formula  system  method  remark  total in-plane IR intensity per cell (both components added) [km/mol]
α-cristobalite SiO$_{2}$(101) surface with 4.9 single silanol groups per nm²  band of the bend of OH bonded to Si (the highest in wavenumber of 3 such; one mode per cell) at the reacting site before the step Zr-O-H* + HfCl4 → Zr-O-HfCl3* + HCl (earlier: ZrCl4 binds at O-H and loses Cl as HCl, then H2O replaces the grafted group's Cl with OH, releasing HCl (three times)), cell covering 1.6 square nanometres  GGA-PBEsol  not checked against measurements; rough, from few k-points  44